Simulation summary

1. Ga dangling bond (two As and one O neighbours) near the interface of Al₂O₃ on Ga-terminated GaAs(001), 0.8 Å into the GaAs from interface 1, the upper cation-terminated (001) face of GaAs against Al2O3, total charge 0, reaction: among the atoms of Ga-H + HF, a step that breaks Ga-H, Al-O, Al-O, O-Al and F-H and forms Ga-O, O-Al, O-Al, Al-F, Al-F, Al-O, Al-O and H-H: RPBE (remark: one path at one site in one model; the start is hardly a minimum; the products have a lower arrangement; not checked against measurements) ΔE_rxn -1.22 eV
2. Si dangling bond back-bonded to two C and one O near the SiO₂/3C-SiC(001) interface, 0.8 Å into the 3C-SiC from interface 1, total charge +1, reaction: Si-H + H in a bond of the channel → bare Si + H2: HISS (remark: one path at one site in one model; the bonds that change differ from those named; an end point may not be fully relaxed; the same calculation in HSE06 missed its lab check) ΔE_rxn 0.40 eV
3. As DB (backed by 2 Ga + 1 In) near the Al₂O₃/In₀.₅Ga₀.₅As(110) interface, 1.1 Å into the In0.5Ga0.5As from interface 2, the lower (110) face of In0.5Ga0.5As against Al2O3, total charge 0, reaction: As-H + H2O → As-OH + H2: r²SCAN (remark: one path at one site in one model; an end point may not be fully relaxed; the path dips below its start; not checked against measurements) ΔE_rxn 0.86 eV
4. Si3≡Si• dangling bond near the HfSiO₄/Si(001) interface, 0.5 Å into the Si from interface 2, the lower (001) face of Si against HfSiO4, total charge 0, reaction: Si-Cl + H2O → Si-OH + HCl: HISS (remark: one path at one site in one model; not checked against measurements) ΔE_rxn 1.38 eV